Computed values

- regular aluminum–oxygen bond near the interface of Al2O3 on In0.5Ga0.5As(110), 1.8 Å into the amorphous Al2O3 from interface 1, the upper (110) face of In0.5Ga0.5As against Al2O3, total charge 0, reaction: Al-O + H2 → Al-H + H-O: r2SCAN+rVV10 (remark: one path at one site in one model; may include a change elsewhere in the stack; not checked against measurements) initial-state energy, E_IS, with the lone neutral site and H2 in the gas phase as the energy zero 0.20 eV, E_TS relative to neutral site + H2(g) 1.05 eV, energy of the final state with respect to the neutral site plus free H2 1.02 eV
- an O vacancy near the interface of amorphous SiO2 on β-Ga2O3(-201), 1.7 Å into the β-Ga2O3 from interface 1, total charge 0, reaction: the O vacancy + H2 → 2 H on its cations: r2SCAN meta-GGA (remark: one path at one site in one model; the start was held apart, and is no minimum; not checked against measurements) initial-state energy, E_IS, with the lone neutral site and H2 in the gas phase as the energy zero 1.30 eV